Computed values

[DFT-r2SCAN] PbCdF6 (No. 163): theoretical electronic band gap = 3.07 eV
[r²SCAN+rVV10] K2CaHgBr6 (No. 146): electron effective mass m* = 0.64 m_0
[DFT-r2SCAN] Cu2ScInO4 (No. 164): B/G = 3.29, speed of longitudinal sound waves = 6.08 km/s, speed of sound (transverse waves) = 2.83 km/s, mean sound velocity vm = 3.18 km/s, TD = 401 K, minimal lattice thermal conductivity (k_min) = 1.2 W/m-K
[r²SCAN+rVV10] Ba2CuHfSe5 (No. 36): nearest-neighbour Cu–Se distance = 2.36 Å, nearest-neighbour Hf–Se distance = 2.62 Å, nearest-neighbour Ba–Se distance = 3.15 Å